DFT results

Formula  Symmetry  Case  Method  Result
Pt4AgSn5  Cmcm  (510) surface  r2SCAN meta-GGA  electron work function 4.45 eV
Cs<sub>5</sub>CuSe<sub>12</sub>Y<sub>6</sub>  No. 189  -  r²SCAN+rVV10  magnetic moment per atom 0.00 μB per atom
NiP (nickel monophosphide)  No. 63  -  r2SCAN meta-GGA  modulus of rigidity (G) 63 GPa; Young's modulus 164 GPa
RhIr3Ge4  Pm  -  r2SCAN meta-GGA  modulus of rigidity (G) 66 GPa; Young's modulus 175 GPa
CoLiPt<sub>2</sub>  No. 123  neutral vacancy on the cobalt sublattice  r2SCAN meta-GGA  total magnetic moment change ΔM upon vacancy formation 2.27 μ_B
FeNb<sub>2</sub>NiSi<sub>2</sub>  No. 26  (010) slab  r2SCAN meta-GGA  surface formation energy 2.86 J m-2
CaSiF₆  P3̄1c  -  r2SCAN meta-GGA  bulk modulus K 21 GPa
Be<sub>2</sub>H<sub>6</sub>Ru  No. 148  -  r²SCANh  average volume per atom 7.7 Å³ per atom